Task: estimate the r²SCAN on HSE06 geometries result for a La–Y defect pair (La_{Hf}–Y_{Zr}) in HfZrO4 (hafnium zirconium oxide) [Pc] (polar orthorhombic phase, Hf and Zr in alternate (001) planes, charge -1, spin 1/2, about C1 symmetry, nucleus: Zr with 7 O at 2.04 to 2.22 Å, 3.19 Å from the atom with the most spin) (remark: this charge is never the stable one; the defect's images may have set the spin's place; the isotropic part is numerically unsure by about 3 MHz; the isotropic part lacks core polarization; in a test radical the isotropic part was over 25% off the all-electron value).
Answer: a_iso(⁹¹Zr) 4.99 MHz

Task: estimate the r²SCAN on HSE06 geometries result for a Mg–H defect pair (Mg_{Zr}–H_{i}) in baddeleyite (ZrO2) (charge 0, spin 1/2, about C1 symmetry, nucleus: Zr with 7 O at 2.08 to 2.19 Å, 2.08 Å from the atom with the most spin) (remark: this charge is never the stable one; the isotropic part is numerically unsure by about 3 MHz; the isotropic part lacks core polarization; in a test radical the isotropic part was over 25% off the all-electron value).
Answer: a_iso(⁹¹Zr) 12.6 MHz

Task: estimate the DD-PBE0 on HSE06 geometries result for a C–Zr defect pair (C_{O}–Zr_{Hf}) in HfO2 (hafnium oxide) [Pca21] (charge +1, spin 1/2, on the O site with 4 Hf at a mean 2.18 Å, about C1 symmetry, nucleus: Zr with 7 O at 1.97 to 2.80 Å and 1 C at 2.25 Å, part of the defect, 2.25 Å from the atom with the most spin) (remark: the isotropic part is numerically unsure by about 3 MHz; the electron may be partly the host's own; the isotropic part lacks core polarization).
Answer: a_iso(⁹¹Zr) 6.54 MHz